Computed values

[DFT (PBE)] MgCdZn₂O₄ (Pm, monoclinic): m_h* (harmonic average over directions) = 0.607 m0